DFT results

(CH₃)₂NNH₂ on the (110) surface of molybdenum precovered with 10.7 oxygen atoms per nm², 1.12 nm² surface supercell / rev-vdW-DF2 (remark: this method missed its lab check on clean surfaces; the layer rearranges into a higher form than its reference, and a lower one may exist; the layer has a lower arrangement that the search missed) / Ead (negative = bound) -1.96 eV / adsorption energy penalty vs. the clean surface (positive = weaker binding) -0.18 eV
CH₃CH(CH₃)OH adsorbed on Ru(0001) precovered with 2,3-dimethylbutadiene at 1.3 molecules per nm², 1.59 nm² cell, dmbd: 2,3-dimethylbutadiene / r²SCAN+rVV10//rev-vdW-DF2 (remark: the same calculation in rev-vdW-DF2 missed its lab check on clean surfaces) / Ead (negative = bound) -0.96 eV